Simulation summary

When a (100)-oriented surface of Ag2BaInSe4 (I-42m, tetragonal) (film thickness 7.2 Å) is calculated with PET-MAD-S 1.6 (machine-learned potential), the surface energy per unit area is 0.39 J/m^2.
We ran PBEsol on Cd_Ti in CoGeTi (P31m, trigonal) (1 out of 9) and found that its unit cell dimension a is 6.110 angstrom, its cell parameter along the c axis is 3.736 angstrom, its mean distance between the dopant and its 15 nearest neighbours is 2.884 angstrom and its change in average atomic volume is 1.301 %.